First-principles data

crystal	space group	system	method	result
trigonal Au3CuSn4	P-3m1, trigonal	biaxial ε_∥ = -1%, (0001) plane	PBE+D3	density of states at the Fermi level 0.348 states/eV per atom
TiBiMn2O6	R3	-	r²SCAN	density of states at the Fermi level 0.477 states/eV per atom; spin polarisation near the Fermi level -100 %; largest spin moment on one atom 4.436 μB
W3Ru3AlSi2	P-62m	-	PW91	density of states at the Fermi level 0.706 states/eV per atom
trigonal TiWCN	P-3m1, trigonal	(0001) plane strained biaxially by +1.5%, remaining dimensions unchanged	PBE	density of states at the Fermi level 0.690 states/eV per atom